Simulation summary

Crystal  Symmetry  Theory  Nearest-neighbour Pt–Hg distance [Å]
tetragonal PtHg2 intermetallic  P4/mmm, no. 123  r2SCAN  2.80